Task: estimate the PET-MAD-S 1.6 (machine-learned potential) result for SrRhSi6 in P4/mmm, no. 123.
Answer: elastic tensor component C44 55.01 GPa, ν_VRH 0.299, isotropic aggregate VP 6.082 km/s, polycrystalline shear wave velocity 3.253 km/s and Debye temperature derived from elastic moduli 420.0 K

Task: estimate the PET-MAD-S 1.6 (machine-learned potential) result for HfW2VC4 in P4/mmm, no. 123.
Answer: formation energy per atom -0.3 eV/atom

Q: What does AM05 give for Cu3TaSe3Te in R3m?
A: The formation energy per atom is -0.4 eV/atom.

Task: estimate the r2SCAN+D3(BJ) result for MoReS3Se in P3m1, no. 156.
Answer: lattice parameter along the a axis 3.171 Å, length of lattice vector c 12.52 Å, ρ 6.966 g/cm³ and mean nearest-neighbor separation 2.414 Å

Task: estimate the vdW-DF3-opt1 result for PtZnC4N4 in P42/mcm, no. 132.
Answer: volume 19 Å3/atom

Q: What does DFT (r2SCAN) give for MgZn4SeTe4 in Imm2 (+2.4% uniaxial strain along [001], other dimensions held)?
A: The strain energy per atom is 3.465 meV/atom and the uniaxial stress (tension positive) is 1.616 GPa.

Task: estimate the DFT (r2SCAN) result for Mg6Ir2Au in P-3m1.
Answer: N(E) within ~0.2 eV of EF 0.386 states/eV per atom

Task: estimate the DFT (PBEsol) result for Al2NP in P-4m2, no. 115.
Answer: elastic tensor component C13 101.5 GPa, elastic tensor component C33 144.2 GPa, elastic tensor component C44 71.95 GPa, ν_VRH 0.290, empirical-model Hv 9.399 GPa and isotropic aggregate VP 8.664 km/s

Task: estimate the DFT (r2SCAN) result for FrBiBr6 in R-3, no. 148.
Answer: volume 37 Å3/atom

Task: estimate the DFT-LDA result for PbSnSeTe in R3m, no. 160.
Answer: formation energy per atom -0.4 eV/atom

Q: What does DFT (r2SCAN) give for Cu2InGaSe3S in Cm, no. 8?
A: The mean bond length at the S site for 4-fold coordination is 2.345 Å and the mean bond length at the Se site for 4-fold coordination is 2.473 Å.

Task: estimate the HISS+SOC result for CaAl3Au4 in P4/mmm.
Answer: volume 18 Å3/atom

Task: estimate the B1WC result for Sc2InAlN4 in C2/m (-0.8% uniaxial strain along [100]).
Answer: calculated smallest valence-to-conduction band gap at the same k-point 2.969 eV

Q: What does DFT (PBEsol) give for bismuth orthoniobate (BiNbO4) in C2, no. 5?
A: The median photon energy hν for optical transitions is 5.745 eV.

Task: estimate the hybrid DFT (HSE06) result for Cu3In in I4/mmm.
Answer: N(E) within ~0.2 eV of EF 0.225 states/eV per atom and avg. Fermi velocity vF 15.16 10⁵ m/s

Task: estimate the PET-OMat-S (machine-learned potential) result for ordered Sr0.5Ca0.5Br in R-3m, no. 166 (uniaxial [1-100] strain of +1.5%).
Answer: volume 43 Å3/atom

In experiments on unstrained VPt3 (phase not stated), the ordered moment is 1 μB (for V, 1.7 K, atomically ordered).
Q: What does DFT (PBEsol) give for TiAl3-type VPt3 (+1.5% strain along [110], no Poisson relaxation)?
A: The N(E) within ~0.2 eV of EF is 0.949 states/eV per atom, the avg. Fermi velocity vF is 2.994 10⁵ m/s, the spin polarization near the Fermi level is 27.23 %, the maximum local spin moment is 0.519 μ_B, the strain energy per atom is 4.748 meV/atom and the uniaxial stress (tension positive) is 6.812 GPa.

Q: What does r2SCAN+SOC give for Al5N2P2As in R3m, no. 160?
A: The volume is 17 Å3/atom.

Task: estimate the hybrid DFT (HSE06) result for ZrTiV4Mo6 in C2/m (remark: without LO-TO splitting).
Answer: highest Γ-point phonon frequency 290 cm⁻¹

Q: What does SCAN+rVV10 give for LiAg4F5 in I4/m, no. 87 (remark: doubtful: it includes the strain energy of another functional's geometry)?
A: The formation energy per atom is -1.5 eV/atom.

Q: What does hybrid DFT (HSE06) give for ordered Ge0.625Si0.375 in Cm, no. 8?
A: The formation energy per atom is 0.0 eV/atom.

Q: What does hybrid DFT (HSE06) give for Li5PSe in P4/mmm, no. 123 (lattice fixed to that of Li5PS)?
A: The calculated smallest valence-to-conduction band gap at the same k-point is 2.832 eV.

Q: What does DFT (PBEsol) give for InAl2BSb4 in Amm2, no. 38 (remark: without LO-TO splitting)?
A: The highest Γ-point phonon frequency is 470 cm⁻¹.

Task: estimate the hybrid DFT (HSE06) result for Fe3GaZn2 in P6/mmm (on the lattice of Fe3GaSn2).
Answer: N(E) within ~0.4 eV of EF 0.468 states/eV per atom and maximum local spin moment 3.034 μ_B

Task: estimate the DFT (r2SCAN) result for Zr2S in P-3m1, no. 164.
Answer: volume 20 Å3/atom

As measured, unstrained ZnO (wurtzite, P63mc) has a band gap of 3.37 eV.
Task: estimate the PBEsol+U result for wurtzite zinc(II) oxide in P63mc, no. 186 ((10-10)-plane biaxial strain: -1%).
Answer: calculated smallest valence-to-conduction band gap at the same k-point 1.959 eV

Task: estimate the vdW-DF3-opt2 result for WMoSn in I4/mmm, no. 139 ((001)-plane biaxial strain: -0.5%).
Answer: N(E) within ~0.2 eV of EF 0.344 states/eV per atom

Task: estimate the DFT (PBEsol) result for LuMo5 in P4/mmm, no. 123 (lattice fixed to that of LaMo5).
Answer: lowest zone-centre optic mode frequency (negative when imaginary) 60.64 cm⁻¹

Q: What does DFT (PBEsol) give for YMg5Pd3Zn3 in Imm2, no. 44?
A: The N(E) within ~0.4 eV of EF is 0.393 states/eV per atom.

Task: estimate the RPA@r2SCAN result for MgIn2ZnF6 in Fm-3m, no. 225.
Answer: formation energy per atom -2.6 eV/atom

Task: estimate the SevenNet-0+D3(BJ) (machine-learned potential) result for Sc2Ti4O11 in C2/m, no. 12.
Answer: formation energy per atom -3.2 eV/atom

Q: What does hybrid DFT (HSE06) give for V4ZnGeC2 in P-6m2, no. 187?
A: The N(E) within ~0.2 eV of EF is 0.417 states/eV per atom.